optB86b-vdW on r²SCAN geometries gives vanadium incorporated on the Hf sublattice in hafnium diboride (HfB2) (P6/mmm, No. 191) (chemical-potential range limited by precipitation of the pure elements or by vacancies forming spontaneously, without other compounds as competing phases) (remark: not checked against measurements; may not be converged with the cell's size) a defect formation energy of dissolved V, Hf-rich chemical potentials, bulk V reference of 1.68 eV and a defect formation energy of dissolved V, B-rich chemical potentials, bulk V reference of -1.44 eV.
DFT-r2SCAN gives platinum at the Σ3 (112)[1-10] symmetric tilt grain boundary in fcc rhodium (solute swapped for a Rh atom 1.4 Å from the plane of the boundary, one per 0.71 nm² of boundary area) (remark: this method missed its lab check) a segregation energy from substitutional solution in bulk rhodium (negative when the solute is bound) of -0.01 eV.
DFT-r2SCAN predicts that P on C's site next to P on Si's site in 4H-SiC (P63mc) (4H polytype, charge 0, Cs symmetry, local vibrational mode: the 2nd highest of 3, mostly of atoms other than the defect's P, in a phonon gap) (remark: its lab check passed, but had no case like this) has a Δν_harm (¹²C→¹³C, one C at 1.82 Å from defect P) of -7.1 cm^-1.
B3LYP-D4/C-PCM with no outer waters gives [As(PO4)(OH)2]2- (solvent: water) (trigonal pyramidal, singlet, ligand bound by 1 phosphoryl O; ligand, in any protonation state: phosphate) a r(O–H) for the most positive H of 1.004 Å, a zero-point energy (ZPE) of 114.4 kJ mol⁻¹ and a coordination number of As of 3.